DFT results

We ran r2SCAN+U+rVV10 on CrMoBr2Cl4 (Fdd2) and found that its volume is 25.3 Å³ per atom.

We ran DFT-PBE on AlN (aluminium nitride) and found that its formation energy is -1.37 eV per atom. Measurements on it find a formation enthalpy of -1.648 eV/atom (hexagonal, 298 K).

We ran DFT-r2SCAN on Ho3Mg3CuGa2 (P-62m) (remark: 4f moments left out) and found that its net magnetic moment is 0.00 μB per atom.

When LiAlSi2O6 (P1) is calculated with DFT-PBE, the formation energy is -2.77 eV per atom. In experiments on LiAlSi2O6 (spodumene, C2/c), the formation enthalpy is -3053.5 kJ/mol (298.15 K).